First-principles data

According to r²SCAN+rVV10, a metal-ferroelectric-metal stack of (111)-oriented Pca2_1 ZrO$_2$ and Pd(111) electrodes at zero bias (6 cation planes thick, fcc Pd strained to fit the film, abrupt single-domain model, polarization counted from cubic fluorite, at the interface that the polarization points away from) (remark: not checked against measurements) has a number of contacts from film O to electrode Pd, normalized by interface area of 6.6 per nm², a minimum O(film)–Pd(electrode) interatomic distance d$_{min}$ of 1.99 Å, an average O(film)–Pd(electrode) contact distance of 2.09 Å, a number of contacts from film Zr to electrode Pd, normalized by interface area of 28.4 per nm², a minimum Zr(film)–Pd(electrode) interatomic distance d$_{min}$ of 3.03 Å and an average Zr(film)–Pd(electrode) contact distance of 3.45 Å.
At the r²SCAN+rVV10 level, a shorted capacitor of polar (Pca21) HfO2 (111) between Pd(111) electrodes (6 cation planes thick, fcc Pd strained to fit the film, abrupt single-domain model, polarization counted from cubic fluorite, at the interface that the polarization points away from) (remark: not checked against measurements) shows a number of contacts from film O to electrode Pd, normalized by interface area of 6.7 per nm², a minimum O(film)–Pd(electrode) interatomic distance d$_{min}$ of 2.00 Å, an average O(film)–Pd(electrode) contact distance of 2.11 Å, a number of contacts from film Hf to electrode Pd, normalized by interface area of 26.7 per nm², a minimum Hf(film)–Pd(electrode) interatomic distance d$_{min}$ of 3.01 Å and an average Hf(film)–Pd(electrode) contact distance of 3.42 Å.